First-principles data

According to vdW-DF-cx, a TaTe₅(041) slab [Cmcm, no. 63] has a surface energy of 0.2 J m⁻².
At the r2SCAN level, a Tm₂BaO₄(131) slab [Cmcm, no. 63] shows a surface energy of 1.0 J m⁻².
At the r2SCAN level, a TlPr₃N(211) slab [Pm-3m, no. 221] shows a surface energy of 1.1 J m⁻².
At the r2SCAN+rVV10 level, a Ga₉Pd₂Sr₃(031) slab [Immm, no. 71] shows a surface energy of 1.0 J m⁻².
According to r2SCAN, a NiNb₂P(001) slab [P2₁/m, no. 11] (NM calculation) has a surface energy of 2.7 J m⁻².
At the r2SCAN level, a pyrite-type platinum diantimonide(100) slab [Pa-3, no. 205] shows a surface energy of 0.8 J m⁻².
At the r2SCAN+rVV10 level, an InAg₃I₆(310) slab [C2, no. 5] shows a surface energy of 0.2 J m⁻².
At the r2SCAN level, a CdCu₆O₈(110) slab [Fm-3m, no. 225] shows a surface energy of 0.9 J m⁻².